Al_Co in Ir7Co (Fm-3m) (1 in 4) was studied in r²SCAN, where its substitution energy equals -2.1 eV. Ba substituting for Rb (4-fold site) in Rb2PdO2 (Cmc21) (1 in 12) was studied in GGA-PBEsol, where its substitution energy equals -0.9 eV. Ni_Si in Cu2ZnSiSe4 (Pmn21) (1 in 4) was studied in r²SCAN+rVV10 (remark: doubtful: it includes the strain energy of another functional's geometry), where its substitution energy equals 1.2 eV. Within SevenNet-l3i5 (machine-learned potential), Hg_Zn in CdZnTe2 (P3m1) (1 in 9) is found to have a substitution energy of 0.6 eV. Within PET-OMAD-S (machine-learned potential), Cl substituting for S (site 3 of 7) in Hf2Zr2S7Te (Pm) (1 in 14) (remark: doubtful: it includes the strain energy of another functional's geometry) is found to have a substitution energy of -0.4 eV. Within mBEEF, As_Sb in ZrPd2Sb (P63/mmc) (1 in 8) (remark: doubtful: it includes the strain energy of another functional's geometry) is found to have a substitution energy of 0.3 eV. Mo substituting for W (site 1 of 3) in W2N3 (Cm) (1 in 12) was studied in GGA-PBEsol, where its substitution energy equals -0.1 eV. Within GGA-PBEsol, Ge_In in ZnIn2 (Fm-3m) (1 in 16) (remark: doubtful) is found to have a substitution energy of 0.3 eV. As substituting for S (next to 2 In, 3 Na and 1 Tl) in Na2TlInS4 (P2/m) (1 in 16) was studied in vdW-DF-cx (remark: doubtful: it includes the strain energy of another functional's geometry), where its substitution energy equals 2.5 eV. Pd_Au (site 2 of 3) in Y2Au4ZnGa3 (C222) (1 in 12) was studied in GGA-PBEsol, where its substitution energy equals -0.5 eV. Within r²SCAN, Pb_Sb (4-fold site) in BaPdZnSb2 (Cmme) (1 in 12) is found to have a substitution energy of 0.4 eV. Within GGA-PBEsol, Li_Sc in Sc2C (P-3m1) (1 in 18) is found to have a substitution energy of 1.5 eV. P_Se (3-fold site) in LaRh6Se8 (R-3) (1 in 16) was studied in MACE-MPA-0 (machine-learned potential), where its substitution energy equals -0.3 eV. Ge_P (next to 4 In) in In5GaP4As2 (P-4m2) (1 in 8) was studied in r²SCAN+rVV10, where its substitution energy equals 1.5 eV. Within HSE, In_Au in Sr3Pt7Au2 (C2/m) (1 in 6) is found to have a substitution energy of -0.6 eV. Se_As (next to 1 Al and 3 Ga) in Ga3AlN2As2 (P3m1) (1 in 8) was studied in DFT-LDA (remark: doubtful: it includes the strain energy of another functional's geometry), where its substitution energy equals -0.4 eV. Within DFT-LDA, In_Ti in cation-ordered orthorhombic ZnTiN2 (1 in 8) (remark: doubtful: it includes the strain energy of another functional's geometry) is found to have a substitution energy of 5.5 eV. Within GGA-PBEsol, Lu_Sr in Sr2SnO4 (Cmce) (1 in 8) is found to have a substitution energy of 0.2 eV. Within HSE, Ga_Al in B2 PdAl (Pm-3m) (1 in 16) (remark: doubtful: it includes the strain energy of another functional's geometry) is found to have a substitution energy of 0.6 eV. Se_Te (4-fold site) in Ti4SnTe8 (R-3m) (1 in 16) was studied in vdW-DF3-opt2 (remark: doubtful: it includes the strain energy of another functional's geometry), where its substitution energy equals -0.7 eV. Within optB86b-vdW, Au_Co in LaCoNi (P-6m2) (1 in 8) (remark: doubtful: it includes the strain energy of another functional's geometry) is found to have a substitution energy of -1.0 eV. Within GGA-PBEsol, Co_Mo in Mo2C (P-31m) (1 in 18) is found to have a substitution energy of 0.9 eV. Within PET-MAD-S 1.6 (machine-learned potential), Nb_Zr (site 1 of 2) in ZrCo3B2 (R-3m) (1 in 6) is found to have a substitution energy of 0.7 eV. Within MACE-MPA-0 (machine-learned potential), Tl_Sn (site 2 of 3) in SnGeTe2 (C2) (1 in 9) is found to have a substitution energy of 0.0 eV. Pd_Pt (next to 6 Bi) in Pt2Bi3Te (P-3) (1 in 12) was studied in PET-MAD-S 1.6 (machine-learned potential), where its substitution energy equals 0.2 eV. Within GAM, P_Se in MnFe3Se4 (P-42m) (1 in 16) (remark: doubtful: it includes the strain energy of another functional's geometry) is found to have a substitution energy of 1.1 eV. Ga_Sn in SnSi5C6 (P-4m2) (1 in 4) was studied in r²SCAN+SOC, where its substitution energy equals -0.8 eV. Ga_Al (site 2 of 3) in La2PtPd3Al4 (P-4m2) (1 in 16) was studied in PET-OMat-S (machine-learned potential), where its substitution energy equals 0.1 eV. Within HSE, Fe_Ti in Ti2Rh (I4/mmm) (1 in 18) (remark: doubtful) is found to have a substitution energy of 1.2 eV. Within HSE, W_Si in BaSi2 (P6/mmm) (1 in 24) (remark: doubtful: it includes the strain energy of another functional's geometry) is found to have a substitution energy of 1.7 eV. Within GGA-PBEsol, Sn_Al (next to 12 Al) in NiAl7 (Fm-3m) (1 in 28) is found to have a substitution energy of 1.1 eV. Within GGA-PBEsol, Cd_Mn in Mn2Co4AlGe (R-3m) (1 in 8) is found to have a substitution energy of 1.8 eV.